DFT results

| crystal | space group | functional | remark | surface energy σ [J m-2] |
|---|---|---|---|---|
| NaYMgTeSe2(0001) slab | R3m, #160 | r2SCAN meta-GGA | may be polar | 0.92 |
| CaHf3S6(110) slab | I4_1/amd, #141 | r2SCAN+rVV10 | - | 0.67 |